Computed values

r2SCAN run on ordered Sn0.5Si0.5O2 (space group Pc, No. 7), (010) facet, 10.7 Å slab finished: electron affinity = 5.04 eV
HSE06@PBE run on ordered GaP0.4As0.6 (space group Imm2, No. 44), (100) facet, 7.9 Å slab finished: electron affinity = 3.80 eV
PBEsol run on ordered KCl0.8Br0.2 (space group R-3m, No. 166), (11-20) facet, 9.1 Å slab finished: electron affinity = 1.64 eV
vdW-DF-cx run on Cd5S3Se2 (space group Cm), (010) surface, 4.3 Å film finished: electron affinity = 3.62 eV
PBEsol run on orthorhombic lanthanum scandate (space group Pnma, No. 62), (001) facet, 8.5 Å slab finished: electron affinity = 2.16 eV
LDA run on HgTe, (110) film, about 7 Å thick, with Se for the outermost Te finished: electron affinity = 5.11 eV
HSE06 run on PtHfS4, isolated sheet finished: electron affinity = 4.50 eV
PBE run on silver(III) oxide (space group Fdd2, No. 43), (010) facet, 9.7 Å slab finished: electron affinity = 6.41 eV
HSEsol run on ordered Si0.5Ge0.5O2 (space group P21, No. 4), (100) facet, 4.4 Å slab finished: electron affinity = 3.80 eV
PBE+D4 run on BiSb3Te6 (space group Cm, No. 8), isolated sheet, 1-layer finished: electron affinity = 4.09 eV
PBE run on AuScGe (space group P63mc, No. 186), (11-20) facet, 8.7 Å slab finished: electron affinity = 4.04 eV
HSE06@PBE run on fluorite SrF2 (space group Fm-3m), (110) surface, 8.0 Å film finished: electron affinity = 0.78 eV
PBEsol run on beta-silicon nitride, (0001) facet, 4.4 Å slab finished: electron affinity = 4.64 eV; vs measured: Si3N4 (amorphous): electron affinity = 2 eV
PBE run on 2H-zinc sulphide, (11-20) facet, 9.5 Å slab finished: electron affinity = 3.46 eV; vs measured: ZnS (phase not stated): electron affinity = 3.9 eV (300 K)
PBE+D3 run on ordered BiSbSe1.5S0.5Te (space group Pm, No. 6), isolated sheet, 2 monolayers (remark: doubtful) finished: electron affinity = 4.65 eV
LDA run on Al6As4SbP (space group Cm, No. 8), (010) facet, 12.3 Å slab finished: electron affinity = 4.42 eV
PBEsol run on monoclinic cobalt diarsenide, (010) facet, 11.6 Å slab finished: electron affinity = 4.87 eV
revPBE+D3(BJ) run on bismuth telluride (space group R-3m, No. 166), isolated sheet, 1-layer finished: electron affinity = 3.95 eV; vs measured: Bi2Te3 (R-3m): electron affinity = 5.2 eV
PW91 run on ordered PbSnSe0.5S1.5, isolated sheet (remark: doubtful) finished: electron affinity = 2.67 eV
PBEsol run on KInS2 (space group R-3m), (11-20) surface, 5.9 Å film finished: electron affinity = 2.84 eV
HSE06@PBE run on alpha-cadmium sulphate, (100) facet, 13.1 Å slab finished: electron affinity = 4.37 eV
SCAN run on ordered GeTe0.75S0.25, isolated sheet finished: electron affinity = 3.53 eV
PBE+D3(BJ) run on ordered W0.5Mo0.5Se2 (space group C2/m, No. 12), isolated sheet, 1-layer finished: electron affinity = 3.66 eV
TPSS run on ordered Hf0.5Ti0.5O2, film with its surfaces parallel to the (001) planes, thickness: approx. 7 Å, indexing: ordered cell, substitution: Te for outermost O finished: electron affinity = 4.59 eV